First-principles data

[r²SCAN] monoclinic Sn2Si5C4Ge3 in Cm, substitutional P on the Ge site (next to 4 Si), P doping level: 11.1%: N(E) within ~0.4 eV of E_F = 0.150 states/eV per atom
[r²SCAN+SOC] cubic La4PoTe3 in Pm-3m, neutral vacancy on the Po sublattice, 32-atom supercell: N(E) within ~0.4 eV of E_F = 0.733 states/eV per atom
[PBEsol] trigonal Ba2IrZn6 in P-3m1: N(E) within ~0.4 eV of E_F = 0.536 states/eV per atom
[vdW-DF2] trigonal Nb2Sn2S7Se in P3m1, neutral vacancy on the S sublattice (site 6 of 7), 36-atom supercell: N(E) within ~0.4 eV of E_F = 0.335 states/eV per atom
[SCAN+rVV10] Sr2Pd4Zn5 in Fmmm, neutral Pd vacancy, 33-atom cell: N(E) within ~0.4 eV of E_F = 0.351 states/eV per atom
[LDA] monoclinic Pd3Ag2Al in C2/m, neutral vacancy on the Pd sublattice (13-fold site), 36-atom supercell: N(E) within ~0.4 eV of E_F = 0.278 states/eV per atom
[r²SCAN] TiPt6Ga in P4/mmm: N(E) within ~0.4 eV of E_F = 0.466 states/eV per atom
[r²SCAN] tetragonal VWIr2 in P4/mmm: N(E) within ~0.4 eV of E_F = 0.751 states/eV per atom
[HSE06] tetragonal Mg4CuGa in I422: N(E) within ~0.4 eV of E_F = 0.318 states/eV per atom
[r²SCAN] monoclinic zirconium disilicide (ZrSi2) in C2/c, substitutional In on the Si site (next to 4 Si and 4 Zr), substitution level 1/20: N(E) within ~0.4 eV of E_F = 0.206 states/eV per atom
[r²SCAN] monoclinic Ru2Co3Ni2 in Cm, neutral vacancy on the Ni sublattice (next to 6 Co, 2 Ni and 4 Ru), 28-atom supercell: N(E) within ~0.4 eV of E_F = 0.959 states/eV per atom, degree of spin polarisation around E_F = -31.57 %, net magnetic moment of the simulation cell (spin only) = 39.63 μB, maximum atom-resolved spin moment = 2.130 μB
[HSE06] tetragonal ZrPt2Si2 in P4/nmm: N(E) within ~0.4 eV of E_F = 0.286 states/eV per atom
[BEEF-vdW] tetragonal MgScPd6 in P4/mmm, neutral vacancy on the Mg sublattice, 32-atom supercell: N(E) within ~0.4 eV of E_F = 0.846 states/eV per atom
[r²SCAN+SOC] monoclinic Mg2Au4Sn in C2/m: N(E) within ~0.4 eV of E_F = 0.292 states/eV per atom
[r²SCAN+SOC] orthorhombic Ti6InBi in Amm2, neutral Ti on the In site, 32-atom supercell: N(E) within ~0.4 eV of E_F = 1.171 states/eV per atom
[PBEsol] tetragonal Cd2SnSiAs4 in I-42m, substitutional Ag on the Cd site, substitution level 1/8: N(E) within ~0.4 eV of E_F = 0.216 states/eV per atom